hexagonal Nd2RhSi3 in P6/mmm; r²SCAN; rms displacement along one axis at 298 K (Nd): 0.076 Å; rms displacement along one axis at 298 K (Rh): 0.077 Å; rms displacement along one axis at 298 K (Si): 0.077 Å
monoclinic GaAl3N4 in Pm; r²SCAN; rms displacement along one axis at 298 K (Ga): 0.056 Å; rms displacement along one axis at 298 K (Al): 0.056 Å; rms displacement along one axis at 298 K (N): 0.059 Å
orthorhombic BaIrIn2 in Cmcm; r²SCAN; rms displacement along one axis at 298 K (Ba): 0.109 Å; rms displacement along one axis at 298 K (Ir): 0.096 Å; rms displacement along one axis at 298 K (In): 0.101 Å
rhombohedral Bi8Se9 in R-3m; r2SCAN+rVV10; rms displacement along one axis at 298 K (Bi): 0.123 Å; rms displacement along one axis at 298 K (Se): 0.107 Å
monoclinic InRhF6 in C2/m; r2SCAN+rVV10; rms displacement along one axis at 298 K (In): 0.105 Å; rms displacement along one axis at 298 K (Rh): 0.083 Å; rms displacement along one axis at 298 K (F): 0.130 Å
cubic Gd4Ru6O19 in I23; r²SCAN; rms displacement along one axis at 298 K (Gd): 0.088 Å; rms displacement along one axis at 298 K (Ru): 0.056 Å; rms displacement along one axis at 298 K (O): 0.080 Å
trigonal Pb2(BO3)Br in P321; r²SCAN; rms displacement along one axis at 298 K (Pb): 0.117 Å; rms displacement along one axis at 298 K (B): 0.113 Å; rms displacement along one axis at 298 K (O): 0.134 Å; rms displacement along one axis at 298 K (Br): 0.175 Å
monoclinic Mg(ClO3)2·2H2O in P21/c; r2SCAN+rVV10; rms displacement along one axis at 298 K (Mg): 0.117 Å; rms displacement along one axis at 298 K (H): 0.201 Å; rms displacement along one axis at 298 K (Cl): 0.119 Å; rms displacement along one axis at 298 K (O): 0.146 Å
trigonal AgSbTeO6 in P-31c; r²SCAN; rms displacement along one axis at 298 K (Ag): 0.124 Å; rms displacement along one axis at 298 K (Sb): 0.082 Å; rms displacement along one axis at 298 K (Te): 0.080 Å; rms displacement along one axis at 298 K (O): 0.098 Å
monoclinic SmZrF7 in P21; r²SCAN; rms displacement along one axis at 298 K (Sm): 0.077 Å; rms displacement along one axis at 298 K (Zr): 0.077 Å; rms displacement along one axis at 298 K (F): 0.144 Å
monoclinic C4H4CoN2O6V2 in C2/c; r2SCAN+rVV10; rms displacement along one axis at 298 K (Co): 0.088 Å; rms displacement along one axis at 298 K (V): 0.077 Å; rms displacement along one axis at 298 K (C): 0.126 Å; rms displacement along one axis at 298 K (O): 0.106 Å; rms displacement along one axis at 298 K (N): 0.110 Å; rms displacement along one axis at 298 K (H): 0.202 Å
monoclinic CsRb2TlCl4 in P2/m; r2SCAN+rVV10; rms displacement along one axis at 298 K (Cs): 0.178 Å; rms displacement along one axis at 298 K (Rb): 0.180 Å; rms displacement along one axis at 298 K (Tl): 0.195 Å; rms displacement along one axis at 298 K (Cl): 0.195 Å
monoclinic CdSeO4·H2O in P21/c; r²SCAN; rms displacement along one axis at 298 K (Cd): 0.115 Å; rms displacement along one axis at 298 K (H): 0.167 Å; rms displacement along one axis at 298 K (Se): 0.099 Å; rms displacement along one axis at 298 K (O): 0.128 Å
BaAg2Se2 in Pnma; r2SCAN+rVV10; rms displacement along one axis at 298 K (Ag): 0.153 Å; rms displacement along one axis at 298 K (Ba): 0.121 Å; rms displacement along one axis at 298 K (Se): 0.122 Å
D019 MoRh3 in P63/mmc; r²SCAN; rms displacement along one axis at 298 K (Mo): 0.054 Å; rms displacement along one axis at 298 K (Rh): 0.056 Å
monoclinic PbFeGe3O7(OH)2·H2O in P21/m; r2SCAN+U; rms displacement along one axis at 298 K (Pb): 0.102 Å; rms displacement along one axis at 298 K (Fe): 0.080 Å; rms displacement along one axis at 298 K (Ge): 0.068 Å; rms displacement along one axis at 298 K (O): 0.095 Å; rms displacement along one axis at 298 K (H): 0.165 Å
triclinic Rb2AgAsS4 in P-1; r2SCAN+rVV10; rms displacement along one axis at 298 K (Rb): 0.176 Å; rms displacement along one axis at 298 K (Ag): 0.185 Å; rms displacement along one axis at 298 K (As): 0.124 Å; rms displacement along one axis at 298 K (S): 0.150 Å
monoclinic Ca2Ni3O8 in C2/m; r2SCAN+U; rms displacement along one axis at 298 K (Ca): 0.074 Å; rms displacement along one axis at 298 K (Ni): 0.058 Å; rms displacement along one axis at 298 K (O): 0.075 Å
hexagonal BaCeN2 in P63/mmc; r²SCAN; rms displacement along one axis at 298 K (Ba): 0.088 Å; rms displacement along one axis at 298 K (Ce): 0.071 Å; rms displacement along one axis at 298 K (N): 0.106 Å
orthorhombic CaPdP2O7 in Imma; r²SCAN; rms displacement along one axis at 298 K (Ca): 0.096 Å; rms displacement along one axis at 298 K (Pd): 0.076 Å; rms displacement along one axis at 298 K (P): 0.080 Å; rms displacement along one axis at 298 K (O): 0.100 Å
orthorhombic BaZn2Si2O7 in Cmcm; r²SCAN; rms displacement along one axis at 298 K (Ba): 0.106 Å; rms displacement along one axis at 298 K (Zn): 0.092 Å; rms displacement along one axis at 298 K (Si): 0.081 Å; rms displacement along one axis at 298 K (O): 0.106 Å
monoclinic NaLa2OsO6 in P21/c; r²SCAN; rms displacement along one axis at 298 K (Na): 0.087 Å; rms displacement along one axis at 298 K (La): 0.078 Å; rms displacement along one axis at 298 K (Os): 0.060 Å; rms displacement along one axis at 298 K (O): 0.090 Å
Ba3DyRu2O9 in P63/mmc; r²SCAN; rms displacement along one axis at 298 K (Ba): 0.092 Å; rms displacement along one axis at 298 K (Dy): 0.061 Å; rms displacement along one axis at 298 K (Ru): 0.058 Å; rms displacement along one axis at 298 K (O): 0.097 Å
trigonal Bi2Sn2Te5 in P-3m1; r2SCAN+rVV10; rms displacement along one axis at 298 K (Bi): 0.119 Å; rms displacement along one axis at 298 K (Sn): 0.136 Å; rms displacement along one axis at 298 K (Te): 0.119 Å
rhombohedral Sc6NbO12 in R-3; r²SCAN; rms displacement along one axis at 298 K (Sc): 0.082 Å; rms displacement along one axis at 298 K (Nb): 0.085 Å; rms displacement along one axis at 298 K (O): 0.090 Å
orthorhombic PbCl2; r2SCAN+rVV10; rms displacement along one axis at 298 K (Pb): 0.147 Å; rms displacement along one axis at 298 K (Cl): 0.137 Å
rhombohedral Ba2NBr in R-3m; r2SCAN+rVV10; rms displacement along one axis at 298 K (Ba): 0.109 Å; rms displacement along one axis at 298 K (N): 0.142 Å; rms displacement along one axis at 298 K (Br): 0.127 Å
trigonal Y6Al2SiS14 in P3; r²SCAN; rms displacement along one axis at 298 K (Y): 0.092 Å; rms displacement along one axis at 298 K (Al): 0.089 Å; rms displacement along one axis at 298 K (Si): 0.081 Å; rms displacement along one axis at 298 K (S): 0.090 Å
gamma-GeSe; r2SCAN+rVV10; rms displacement along one axis at 298 K (Ge): 0.134 Å; rms displacement along one axis at 298 K (Se): 0.131 Å
rhombohedral In3CrO6 in R-3; r2SCAN+U; rms displacement along one axis at 298 K (In): 0.062 Å; rms displacement along one axis at 298 K (Cr): 0.058 Å; rms displacement along one axis at 298 K (O): 0.073 Å
monoclinic Ca2AlSbO6 in P21/c; r²SCAN; rms displacement along one axis at 298 K (Ca): 0.077 Å; rms displacement along one axis at 298 K (Al): 0.059 Å; rms displacement along one axis at 298 K (Sb): 0.049 Å; rms displacement along one axis at 298 K (O): 0.074 Å
tetragonal MgPtTeO6 in P42nm; r²SCAN; rms displacement along one axis at 298 K (Mg): 0.065 Å; rms displacement along one axis at 298 K (Pt): 0.046 Å; rms displacement along one axis at 298 K (Te): 0.048 Å; rms displacement along one axis at 298 K (O): 0.074 Å